## Ti2AlB6 (P6/mmm)
r²SCAN results
cell volume per atom: 8.4 Å^3/atom

## Ba$_2$Ac$_6$N$_7$ (R$\bar{3}$m)
r²SCAN results
single-layer E$_{vac}$ − E$_{VBM}$ (E$_{vac}$ − E$_F$ for a metal): 3.04 eV
ΔE$_{vac}$ across an isolated layer: 0.00 eV
calculated band gap shift of the free-standing single layer relative to the bulk: 0.00 eV
net sheet magnetisation of a free-standing layer: 0 μB per nm²
E$_{exf}$ per unit area: 33.5 meV/Å^2

## Y$_3$BiO$_7$ (Cmcm)
r2SCAN, harmonic results
min. optical phonon freq. at Γ (DFT-r2SCAN, neg. if imag.): 73 cm^-1
r2SCAN maximum zone-center phonon frequency without the nonanalytic correction: 720 cm^-1
r2SCAN minimum phonon frequency ω$_{min}$ over cell-doubling modes (< 0 if imaginary): 61 cm^-1
softest unstable phonon frequency calculated with the r2SCAN functional (negative, or 0 if there is none): 0 cm^-1
maximum phonon wavenumber at the r2SCAN level: 720 cm^-1
average phonon frequency (r2SCAN): 318 cm^-1

## V$_2$W (P$\bar{3}$m1)
r²SCAN results
ΔH$_f$: -0.06 eV per atom